Calculated properties

Within r2SCAN on HSE06 geometries, the (Ga<sub>Al</sub>–S<sub>N</sub>) defect complex in wurtzite aluminum nitride (charge 0, spin 1/2, about Cs symmetry, nucleus: Al with 4 N at 1.89 to 1.92 Å, 2.64 Å from the atom with the most spin, mean of 2 alike) (remark: the isotropic part lacks core polarization) is found to have an isotropic hyperfine parameter a for ²⁷Al of -4.12 MHz and a ²⁷Al dipolar hyperfine coupling b (A<sub>∥</sub> = a<sub>iso</sub> + 2b) of 5.83 MHz.